DFT results

Compound, System, Theory, Remark, Result
Σ51 (117)[1-10] symmetric tilt grain boundary in bcc Mo, -, PBEsol + Landauer transport, the same calculation in r2SCAN missed its lab check, "area-specific resistance 0.672 fΩ m²; mean reflection coefficient for electrons 46.1 %; area-normalised Landauer conductance, G/A 0.6865 ×10¹⁵ S/m²"
the Σ3 (77-5)/(-1 -1 11)[1-10] asymmetric tilt grain boundary in fcc Ir, -, PBEsol with spin–orbit coupling + Landauer transport, the same calculation in r2SCAN missed its lab check; may not be converged, "area-specific resistance 0.519 fΩ m²; average electron reflection coefficient, incident from the (77-5) grain 48.2 %; average electron reflection coefficient, incident from the (-1 -1 11) grain 50.7 %; area-normalised Landauer conductance, G/A 0.9525 ×10¹⁵ S/m²"
CsCl-type RuAl bicrystal misoriented by 35.4° with Al-for-Ru substitution at its asymmetric Σ27 (1 -4 1)/(-11 -4 5) boundary, "lowest arrangement found, 1.77 antisite atoms per nm²", LAK + Landauer transport, the same calculation in r2SCAN missed its lab check on pure metals' clean boundaries, "area-specific resistance 1.69 fΩ m²; average electron reflection coefficient, incident from the (1 -4 1) grain 68.5 %; average electron reflection coefficient, incident from the (-11 -4 5) grain 69.6 %; area-normalised Landauer conductance, G/A 0.4098 ×10¹⁵ S/m²"
bcc W(110)/Si/bcc W(110) junction with 12.3 Si atoms per nm², "listed from the bottom up, close-packed rows parallel", PBEsol + Landauer transport, the same calculation in r2SCAN missed its lab check on sharp joins of pure metals; an idealized interface, "area-specific resistance 1.63 fΩ m²; mean reflection coefficient for electrons 59.3 %; area-normalised Landauer conductance, G/A 0.3627 ×10¹⁵ S/m²"
the fcc Cu(111) / 7.5 H atoms per nm² / fcc Cu(111) junction, "listed from the bottom up, close-packed rows parallel, the two leads aligned", r2SCAN + Landauer transport, this method missed its lab check on sharp joins of pure metals; an idealized interface, "area-specific resistance 0.146 fΩ m²; mean reflection coefficient for electrons 14.0 %; area-normalised Landauer conductance, G/A 0.9593 ×10¹⁵ S/m²"